Calculated properties

With DFT (PBEsol), we obtain for the band of the O-H stretch of hydrogen-bonded OH bonded to Si (the lower in wavenumber of 2 such; 2 modes per cell) at the reacting site after the step Ge-O-H* + HfCl4 → Ge-O-HfCl3* + HCl (earlier: GeCl4 binds at O-H and loses Cl as HCl, then H2O replaces the grafted group's Cl with OH, releasing HCl (three times)) on Q³ α-cristobalite SiO2(101) surface (4.9 SiOH nm⁻²) (1.6 nm² cell) (remark: not checked against measurements; the product may have lower forms) an out-of-plane IR intensity per cell of 300 km/mol.